{"compound": "PtMn3", "space_group": "#223", "method": "SevenNet-l3i5 (machine-learned potential)", "polycrystalline shear modulus in the Voigt-Reuss-Hill approximation [GPa]": 26.90, "Young's modulus (Voigt–Reuss–Hill average) [GPa]": 75.14, "elastic stiffness c11 [GPa]": 157.2, "elastic stiffness c12 [GPa]": 103.3, "elastic stiffness c44 [GPa]": 26.88, "Voigt-Reuss-Hill Poisson ratio ν_VRH": 0.397}
{"compound": "Zn2CaO3", "space_group": "#119", "method": "rigid-ion Morse (force field)", "polycrystalline shear modulus in the Voigt-Reuss-Hill approximation [GPa]": 9.50, "Young's modulus (Voigt–Reuss–Hill average) [GPa]": 27.76, "elastic stiffness c11 [GPa]": 169.8, "elastic stiffness c12 [GPa]": 71.58, "elastic stiffness c13 [GPa]": 115.5, "elastic stiffness c33 [GPa]": 135.2}
{"compound": "C4H12Br4FeN", "space_group": "#216", "method": "SevenNet-l3i5+D3(BJ) (machine-learned potential)", "polycrystalline shear modulus in the Voigt-Reuss-Hill approximation [GPa]": 4.44, "Young's modulus (Voigt–Reuss–Hill average) [GPa]": 11.32, "elastic stiffness c11 [GPa]": 14.28, "elastic stiffness c12 [GPa]": 5.44, "elastic stiffness c44 [GPa]": 4.45, "Voigt-Reuss-Hill Poisson ratio ν_VRH": 0.275}
{"compound": "Al3Ga2In2As7", "space_group": "#160", "method": "PET-MAD-S 1.6 (machine-learned potential)", "polycrystalline shear modulus in the Voigt-Reuss-Hill approximation [GPa]": 34.97, "Young's modulus (Voigt–Reuss–Hill average) [GPa]": 88.42, "elastic stiffness c11 [GPa]": 114.0, "elastic stiffness c12 [GPa]": 39.04, "elastic stiffness c13 [GPa]": 31.78, "elastic stiffness c33 [GPa]": 129.3}
{"compound": "PbZn2AuBa", "space_group": "#107", "system": "with the lattice vectors of BaAuZn2Ge", "method": "MACE-MPA-0 (machine-learned potential)", "polycrystalline shear modulus in the Voigt-Reuss-Hill approximation [GPa]": 9.41, "Young's modulus (Voigt–Reuss–Hill average) [GPa]": 27.28, "elastic stiffness c11 [GPa]": 122.0, "elastic stiffness c12 [GPa]": 63.79, "elastic stiffness c13 [GPa]": 87.10, "elastic stiffness c33 [GPa]": 101.0}
{"compound": "HfAl2MnO6", "space_group": "#146", "method": "MACE-MPA-0 (machine-learned potential)", "remark": "not the ground state", "polycrystalline shear modulus in the Voigt-Reuss-Hill approximation [GPa]": 83.69, "Young's modulus (Voigt–Reuss–Hill average) [GPa]": 215.9, "elastic stiffness c11 [GPa]": 346.0, "elastic stiffness c12 [GPa]": 161.5, "elastic stiffness c13 [GPa]": 87.40, "elastic stiffness c33 [GPa]": 233.7}
{"compound": "In6AsS4", "space_group": "#63", "method": "SevenNet-l3i5 (machine-learned potential)", "polycrystalline shear modulus in the Voigt-Reuss-Hill approximation [GPa]": 9.38, "Young's modulus (Voigt–Reuss–Hill average) [GPa]": 24.54, "Voigt-Reuss-Hill Poisson ratio ν_VRH": 0.308, "longitudinal sound velocity vl (polycrystalline) [km/s]": 2.600, "transverse elastic wave velocity in the polycrystal [km/s]": 1.368, "ΘD (elastic) [K]": 152.1}
{"compound": "Fe2SrSe4", "space_group": "#87", "method": "SevenNet-0 (machine-learned potential)", "polycrystalline shear modulus in the Voigt-Reuss-Hill approximation [GPa]": 7.92, "Young's modulus (Voigt–Reuss–Hill average) [GPa]": 20.40, "elastic stiffness c11 [GPa]": 31.93, "elastic stiffness c12 [GPa]": 19.85, "elastic stiffness c13 [GPa]": 0.04, "elastic stiffness c33 [GPa]": 41.50}